Simulation summary

Within vdW-DF2, a (001)-oriented Au$_5$Ag$_6$Cu surface (#71) (d$_{slab}$ = 6.0 Å) is found to have an E$_{vac}$ − E$_F$ of 5.1 eV.
Within DFT (LDA), a (11$\bar{2}$0)-oriented AgZnGa surface (#156) (d$_{slab}$ = 4.4 Å) is found to have an E$_{vac}$ − E$_F$ of 4.6 eV.
Within optPBE-vdW, a (110)-oriented TaRhCoZn surface (#216) (d$_{slab}$ = 4.2 Å) is found to have an E$_{vac}$ − E$_F$ of 4.7 eV.
Within BEEF-vdW, the (110) surface of Ru2Ni2Cu (I4/mmm) (7.4 Å film) is found to have an E$_{vac}$ − E$_F$ of 5.0 eV.
a (100)-oriented Co$_3$Ni$_2$O$_8$ surface (#12) (d$_{slab}$ = 4.4 Å) was studied in DFT (r2SCAN), where its E$_{vac}$ − E$_F$ equals 5.6 eV.
Within DFT (PBEsol), a (010)-oriented AuNi$_3$Sn$_3$ surface (#8) (d$_{slab}$ = 4.0 Å) is found to have an E$_{vac}$ − E$_F$ of 4.6 eV.
Within rev-vdW-DF2, a thin film exposing the (110) face of YZr$_2$Ga (thickness ≈ 8 Å, indices referred to the ordered cell) is found to have an E$_{vac}$ − E$_F$ of 3.4 eV.
The (110) surface of Sc2Zr3C4 (C2/m) (12.5 Å film) was studied in vdW-DF2, where its E$_{vac}$ − E$_F$ equals 3.3 eV.